| crystal | symmetry | system | functional | result |
|---|---|---|---|---|
| Al2B6N5P3 | P3m1 | -2% uniaxial strain along [1-100] | GFN1-xTB (tight binding) | strain energy per atom 3.662 meV/atom; uniaxial stress σ (positive in tension) -6.356 GPa |
| rock-salt yttrium nitride | - | biaxially strained by +1.6% in the (110) plane | LDA | strain energy per atom 8.226 meV/atom; mean in-plane stress σ∥ (positive = tensile) 6.185 GPa |